Calculations on Pb substituting for Sb in SrCaSb (I4/mmm) (1 in 10) with r²SCAN+rVV10 yield a net spin moment of the cell of 1 μB and a largest spin moment on one atom of 0.031 μB.
Calculations on Ta substituting for Mn (site 1 of 2) in ZnMnSiO5 (P-1) (1 in 4) with r²SCAN+rVV10 (remark: not the ground state) yield a net spin moment of the cell of 10 μB and a largest spin moment on one atom of 3.073 μB.
Calculations on a neutral Cd-on-Sn antisite in Cd2SnSiO6 (R3) (40-atom cell) with EV93 yield a net spin moment of the cell of 1.997 μB and a largest spin moment on one atom of 0.231 μB.
Calculations on C substituting for N in InBN2 (I-42d) (1 in 16) with GGA-PBEsol yield a net spin moment of the cell of 1 μB and a largest spin moment on one atom of 0.160 μB.
With DFT-LDA, we obtain for O-site F (FO) (site 7 of 8) in SiO₂ (P1) (1 out of 16) a net spin moment of the cell of 1 μB and a largest spin moment on one atom of 0.309 μB.
With r²SCAN+D3(BJ), we obtain for Nb substituting for Sc (site 1 of 2) in Sc2S3 (Fddd) (1 in 16) a net spin moment of the cell of 2 μB and a largest spin moment on one atom of 1.070 μB.
Calculations on Ga-site Ru (RuGa) in GaSb (1 out of 16) with GGA-PBEsol (remark: doubtful) yield a net spin moment of the cell of 0.400 μB and a largest spin moment on one atom of 0.158 μB.
Calculations on Ga-site Pb (PbGa) in Li₂InGaSe₄ (I4̄) (1 out of 5) with DFT-LDA (remark: doubtful: the moment doesn't fit the electron count, so bands are partly filled on this k-mesh) yield a net spin moment of the cell of 0.896 μB and a largest spin moment on one atom of 0.101 μB.